Computed values

PBE predicts that Mg2ZnO3 (P-6m2) (+1.2% uniaxial strain along [1-100]) has a volume of 12 Å³/atom.
PBE+D3 predicts that a 2D slab of TeI (tellurium monoiodide) (biaxial in-plane strain ε = -1.5%) has an electron effective mass of 0.17 m_e.